Simulation summary

crystal  system  functional  remark  result
Cu2O(100) with a bridging OH density of 5.6 nm⁻², as a model of the native oxide on Cu  reaction C3H9OSi* + H* → C3H10OSi at a full inhibitor layer of (dimethylamino)trimethylsilane (bound by SiMe3(NMe2) + H* → SiC3H9* + C2H7N; 2.8 per nm²), 1.43 nm² supercell  transition-state theory on optB88-vdW//r2SCAN+rVV10  r2SCAN+rVV10 missed its lab check on layers' densities and losses; a lower path may exist; an unconfirmed saddle; with estimated vibrations  Arrhenius activation energy for the forward reaction (250 °C) 1.96 eV; lg(k_forward/s⁻¹) at 250 °C -5.5; decadic logarithm of the reverse reaction rate constant, k in s⁻¹, at 250 °C 11.9
a-Si3N4 with an areal density of 4.3 per nm² for NH2 and 4.3 per nm² for NH  reaction C6H4N3* + H* → benzotriazole at a full inhibitor layer of benzotriazole (bound by benzotriazole + NH2* → C6H4N3* + NH3; 3.4 per nm²), 1.16 nm² supercell  transition-state theory on r2SCAN+rVV10  this method missed its lab check on layers' densities and losses; its edge-sharing tetrahedra may be unusually reactive; one patch of a glass that a learned potential made; the products lie above the transition state; the saddle may be that of another motion; the slab has a lower form  Arrhenius activation energy for the forward reaction (250 °C) 3.18 eV; forward Arrhenius parameter lg(A/s⁻¹) at 250 °C 13.6; lg(k_forward/s⁻¹) at 250 °C -17.1; decadic logarithm of the reverse reaction rate constant, k in s⁻¹, at 250 °C 12.9
amorphous Al2O3 film surface with an areal OH density of 7.2/nm²  reaction C5H15N2OSi* + H* → C5H16N2OSi at a full inhibitor layer of tris(dimethylamino)(methyl)silane (bound by SiMe(NMe2)3 + H* → SiC5H15N2* + C2H7N; 1.8 per nm²), 1.11 nm² supercell  transition-state theory on rev-vdW-DF2//r2SCAN+rVV10  r2SCAN+rVV10 missed its lab check on layers' densities and losses; one patch of a glass that a learned potential made; the slab has a lower form  Arrhenius activation energy for the forward reaction (250 °C) 0.58 eV; lg(k_forward/s⁻¹) at 250 °C 8.4; decadic logarithm of the reverse reaction rate constant, k in s⁻¹, at 250 °C 12.6; activation energy from the local Arrhenius slope for gaseous product desorption at 250 °C 0.99 eV; log10 of the desorption rate constant of the gaseous product in s⁻¹ at 250 °C 9.3
amorphous HfO2 with 6.7 OH per nm²  reaction CH3O3S* + H* → MeSO3H at a full inhibitor layer of methanesulfonic acid (bound by MeSO3H + OH* → CH3SO3* + H2O; 4.2 per nm²), 1.19 nm² cell  transition-state theory on r2SCAN+rVV10  this method missed its lab check on layers' densities and losses; a higher saddle may lie on the way; one patch of a glass that a learned potential made  Arrhenius activation energy for the forward reaction (250 °C) 1.34 eV; forward Arrhenius parameter lg(A/s⁻¹) at 250 °C 14.0; lg(k_forward/s⁻¹) at 250 °C 1.1
amorphous SiO2 film surface with an areal OH density of 4.1/nm²  reaction C5H9O2* + H* → tBuCOOH at a full inhibitor layer of pivalic acid (bound by tBuCOOH + OH* → C5H9O2* + H2O; 2.8 per nm²), 1.45 nm² supercell  transition-state theory on HSE06-D3(BJ)//r2SCAN+rVV10  r2SCAN+rVV10 missed its lab check on layers' densities and losses; an approximate top, which may be no true saddle; an unconfirmed saddle; one patch of a glass that a learned potential made; the saddle covers only part of the step; the slab has a lower form; with estimated vibrations  Arrhenius activation energy for the forward reaction (250 °C) 1.20 eV; lg(k_forward/s⁻¹) at 250 °C 1.6; decadic logarithm of the reverse reaction rate constant, k in s⁻¹, at 250 °C 11.5
Cu(111) (clean surface)  reaction C2H5O* → C2H4O + H* at a full inhibitor layer of ethanol (bound by EtOH → C2H5O* + ½ H2; 4.7 per nm²), 1.48 nm² supercell  transition-state theory on r2SCAN+rVV10  this method missed its lab check on layers' densities and losses  Arrhenius activation energy for the forward reaction (250 °C) 0.93 eV; forward Arrhenius parameter lg(A/s⁻¹) at 250 °C 13.8; lg(k_forward/s⁻¹) at 250 °C 4.9; decadic logarithm of the reverse reaction rate constant, k in s⁻¹, at 250 °C 8.8; activation energy from the local Arrhenius slope for gaseous product desorption at 250 °C 0.34 eV; log10 of the product desorption prefactor in s⁻¹ (250 °C) 15.7
Mo(110) (clean surface)  reaction C2H3O* → CH3* + CO* at a full inhibitor layer of acetic acid (bound by AcOH → C2H3O* + O* + ½ H2; 3.9 per nm²), 1.54 nm² supercell  transition-state theory on rev-vdW-DF2//r2SCAN+rVV10  r2SCAN+rVV10 missed its lab check on layers' densities and losses  Arrhenius activation energy for the forward reaction (250 °C) 1.27 eV; lg(k_forward/s⁻¹) at 250 °C 0.6; log10 of the one-way (forward) rate per site in s⁻¹ at 250 °C, with no reverse reaction 0.6
amorphous WO3, OH coverage 4.1 nm⁻² (native WOx model)  reaction C2H5O* + H* → EtOH at a full inhibitor layer of ethanol (bound by EtOH + OH* → C2H5O* + H2O; 3.4 per nm²), 1.46 nm² supercell  transition-state theory on rev-vdW-DF2//r2SCAN+rVV10  r2SCAN+rVV10 missed its lab check on layers' densities and losses; may be too low, as electrons probably enter the slab's coarsely sampled conduction band; one patch of a glass that a learned potential made  Arrhenius activation energy for the forward reaction (250 °C) 0.12 eV; lg(k_forward/s⁻¹) at 250 °C 11.7; activation energy from the local Arrhenius slope for gaseous product desorption at 250 °C 1.67 eV; log10 of the desorption rate constant of the gaseous product in s⁻¹ at 250 °C 2.4
Ru(0001) (clean surface)  reaction C6H13S* → C6H13* + S* at a full inhibitor layer of hexanethiol (bound by HexSH → C6H13S* + ½ H2; 5.7 per nm²), 1.57 nm² supercell  transition-state theory on r2SCAN+rVV10  this method missed its lab check on layers' densities and losses  Arrhenius activation energy for the forward reaction (250 °C) 0.76 eV; forward Arrhenius parameter lg(A/s⁻¹) at 250 °C 13.2; lg(k_forward/s⁻¹) at 250 °C 5.9; log10 of the one-way (forward) rate per site in s⁻¹ at 250 °C, with no reverse reaction 5.9
hydroxylated monoclinic ZrO2(-111) facet bearing 4.5 bridging OH groups per square nanometer  reaction C4H12NOSi* + H* → C4H13NOSi at a full inhibitor layer of bis(dimethylamino)dimethylsilane (bound by SiMe2(NMe2)2 + H* → SiC4H12N* + C2H7N; 2.3 per nm²), 1.33 nm² supercell  transition-state theory on optB88-vdW//r2SCAN+rVV10  r2SCAN+rVV10 missed its lab check on layers' densities and losses  Arrhenius activation energy for the forward reaction (250 °C) 0.59 eV; lg(k_forward/s⁻¹) at 250 °C 7.1; decadic logarithm of the reverse reaction rate constant, k in s⁻¹, at 250 °C 12.9; activation energy from the local Arrhenius slope for gaseous product desorption at 250 °C 1.75 eV; log10 of the desorption rate constant of the gaseous product in s⁻¹ at 250 °C 3.5
W(110) (clean surface)  reaction C2H5S* → C2H5* + S* at a full inhibitor layer of ethanethiol (bound by EtSH → C2H5S* + ½ H2; 6.1 per nm²), 1.48 nm² supercell  transition-state theory on r2SCAN+rVV10  this method missed its lab check on layers' densities and losses; other bonds change too  Arrhenius activation energy for the forward reaction (250 °C) 0.45 eV; forward Arrhenius parameter lg(A/s⁻¹) at 250 °C 13.0; lg(k_forward/s⁻¹) at 250 °C 8.7; log10 of the one-way (forward) rate per site in s⁻¹ at 250 °C, with no reverse reaction 8.7